compound  case  method  remark  Fermi level above the amorphous ZrO₂ VBM at which charge states +4 and +3 have equal formation energy [eV]  Fermi level above the amorphous ZrO₂ VBM at which charge states +4 and +2 have equal formation energy [eV]
oxygen-vacancy–nitrogen complex near the interface of an amorphous ZrO₂ film on amorphous Al₂O₃  distance from interface 1 into the amorphous Al₂O₃: 0.1 Å  TASK  one site in one model; one charge is only metastable; the glass itself may hold the carrier; a nearby site is lower; a lower state of another sort isn't counted; includes a wider rearrangement of the stack; an unsure charge correction; the same calculation in HSE06 missed its lab check  -0.57  -0.01